Calculated properties

| Compound | Case | Functional | Remark | log10(θ) at adsorption-desorption equilibrium for the intact molecule, 250 °C, reactions ignored |
|---|---|---|---|---|
| a-SiO2 slab with 4.1 surface OH per nm² | tricarbonyl(cycloheptatriene)molybdenum adsorbed on a full inhibitor layer of butylphosphonic acid (bound by BuPO3H2 + OH* → PC4H10O3* + H2O; 3.4 per nm²), less one molecule per cell,, 1.45 nm² cell, gas at 10 Pa | transition-state theory on optB88-vdW//r2SCAN+rVV10 | not checked against measurements; one patch of a glass that a learned potential made; the slab has a lower form; with estimated vibrations | -5.0 |